First-principles data

DFT (r2SCAN) run on VWN3 in P2_12_12, No. 18 finished: atomic volume = 10.4 Å^3/atom
DFT (r2SCAN) run on Zn2Al2O5 in C2/m, No. 12 finished: ΔEf = -2.57 eV atom⁻¹
DFT (r2SCAN) run on V2AuGe in P1, No. 1 finished: ΔEf = -0.26 eV atom⁻¹
DFT (r2SCAN) run on hexagonal chromium disilicide finished: D_calc = 5.17 g/cm3, cohesive energy = 4.52 eV atom⁻¹ [experiment: density = 5 g/cm³ (hexagonal, theoretical density)]
DFT (r2SCAN) run on Sr2Gd2O5 in P4/mmm, No. 123 finished: D_calc = 6.02 g/cm3, signed distance to the hull of all other phases (positive above) = 258 meV per atom, cohesive energy = 6.00 eV atom⁻¹
r2SCAN+rVV10 run on K2Si2O5·3H2O in R32, No. 155 finished: ΔEf = -1.87 eV atom⁻¹
r2SCAN+rVV10 run on ordered MgSe0.6S0.4 in Cmc2_1, No. 36 finished: D_calc = 2.86 g/cm3, signed distance to the hull of all other phases (positive above) = 35 meV per atom, cohesive energy = 3.86 eV atom⁻¹
DFT (r2SCAN) run on Y2AgCuO4 in Pmm2, No. 25 finished: atomic volume = 13.2 Å^3/atom
DFT (r2SCAN) run on KAgFe2S4 in Pc, No. 7 finished: modulus of elasticity in shear = 12 GPa, Young's modulus = 32 GPa
r2SCAN+U run on Ni2ScNbO6 in P4/nmm finished: atomic volume = 13.8 Å^3/atom
r2SCAN+rVV10 run on CO in Pnma, (201) surface finished: surface energy σ = 0.06 J/m^2
DFT (r2SCAN) run on Pd5C3Bi in P-3m1, No. 164 finished: D_calc = 9.39 g/cm3, signed distance to the hull of all other phases (positive above) = 285 meV per atom, cohesive energy = 4.91 eV atom⁻¹, electronic DOS g(EF) = 0.67 per eV per atom